Simulation summary

1. a free-standing (-111) film of 6 cation layers cut from monoclinic (P21/c) HfO2, bare, doped with 1 Ba for Hf and 1 O vacancy per 44 Å² cell, dopants in the second cation layer: LDA on r²SCAN+rVV10 geometries (remark: the same calculation in r2SCAN+rVV10 missed its lab check) segregation energy from the film's middle (negative if favorable) -0.460 eV per Ba